First-principles data

At the RS-DDH level, YLuW2N6 in C2/c shows a calculated band gap of 3.24 eV. According to r2SCAN+D3(BJ), LiLuS2 in I4_1/amd has a formation energy of -2.19 eV per atom. According to MACE-MPA-0 (machine-learned potential), Sr(La) in La2BiS in R-3m (site fraction 1/14) has a substitution energy of 0.35 eV. At the HSE06 level, iron(II) tantalate in C2/m shows a formation energy of -2.66 eV per atom. According to HSE03+SOC, the BaIrIn2 (001) surface in Cmcm (film thickness 4.0 Å) has a work function of 3.26 eV. At the PBEsol level, neutral Ta(Rh) in Ta3Rh in Pm-3n (32-atom cell, Rh-rich growth conditions) shows a formation energy of 1.84 eV. According to HSE12s, the (100) surface of Sc2S2Se in Immm (7.4 Å film) has an electron affinity of 3.55 eV. According to r2SCAN+rVV10, NaCl-type cadmium sulfide has a median energy of the optical transitions of 5.027 eV. At the PBEsol level, Ti3Ta3Ge4 in C2 shows a density of states within about 0.4 eV of the Fermi level of 0.393 states/eV per atom. According to r2SCAN+SOC, the Nb2V2C3 (001) surface in C2/m (film thickness 5.0 Å) has a work function of 3.98 eV. At the r²SCAN level, the (110) surface of Nb8Rh in I4/mmm (13.7 Å film) shows a surface energy of 2.52 J/m². According to r2SCAN+rVV10, the (010) surface of RhNi3Si2 in Pmc21 (13.8 Å film) has a work function of 4.71 eV. At the PBEsol level, I(Te) in Ga2S2Te in I4_1md (site fraction 1/6) shows a substitution energy of 0.82 eV. According to HISS, Pb substituting for Tl (site 1 of 2) in Tl6SBr4 in P4/mnc (1 in 24) (remark: doubtful) has a net spin moment of the cell of 1 μB. At the TM level, In2Sb2Se3Te3 in P1 (remark: doubtful: it includes the strain energy of another functional's geometry) shows a formation energy of -0.28 eV per atom. At the PBEsol level, Ga(Al) (11-fold site) in MgPtAl5 in P4/mmm (site fraction 1/20) shows a density of states within about 0.4 eV of the Fermi level of 0.339 states/eV per atom.